Simulation summary

chalcopyrite copper indium diselenide, bromine-on-selenium substitution (Br_Se), 1 out of 16; DFT-PBEsol; theoretical HOMO-LUMO energy gap ΔEHL 0.000 eV
triclinic Pb2Bi2AsPO10 [P1]; r2SCAN+rVV10; conduction-band effective mass 0.61 mₑ
Al2TeSe4 [I4/m], P substituting for Se, 1 in 16; DFT-r2SCAN; lattice constant a 7.682 Å; lattice parameter c 6.342 Å; mean dopant–neighbour distance over the 2 closest atoms 2.385 Å; change in average atomic volume -0.479 %
Ta2AlC MAX phase [P63/mmc], Zr substituting for Ta, 25% Zr; DFT-HSE06; density of states within about 0.4 eV of the Fermi energy 0.275 states/eV per atom
trigonal ordered Ta0.5Nb0.5W2 [P-3m1]; DFT-r2SCAN; volume 16.5 Å³/atom
monoclinic Mg2Au4Sn [C2/m], neutral magnesium-on-tin antisite defect (Mg_Sn), 42-atom cell, chemical potentials of the pure elements; SevenNet-l3i5 (machine-learned potential); defect formation enthalpy ΔHf -1.14 eV
LiO2 [Pbca]; vdW-DF-cx; theoretical electronic band gap 0.29 eV
monoclinic ordered AlAs0.5Sb0.5 [C2/m], germanium-on-antimony substitution (Ge_Sb), 1 out of 18; DFT-PBEsol; lattice constant a 6.486 Å; length of lattice vector b 3.801 Å; lattice parameter c 6.975 Å; mean dopant–neighbour distance over the 6 closest atoms 2.724 Å; change in average atomic volume -0.575 %
Mn3ZnC2 [P63/mmc], neutral C-on-Zn antisite, 48-atom cell; DFT-PBEsol; density of states within about 0.4 eV of the Fermi energy 0.595 states/eV per atom; spin polarization near EF -14.87 %; total spin magnetic moment of the cell 41.1 μ_B; largest local spin magnetic moment μ_spin 1.948 μ_B
Cs2BaCd2Se4 [C2/m]; DFT-r2SCAN (remark: doubtful); hole conductivity effective mass (directional harmonic mean) 1.132 mₑ
monoclinic W5Mo7 [C2/m]; MACE-MPA-0 (machine-learned potential); E_f 0.00 eV atom⁻¹
platinum silicide (PtSi), slab model of the (110) surface, around 8 angstroms thick, outermost silicon swapped out for aluminum; DFT-HSE06; theoretical electronic band gap 0.00 eV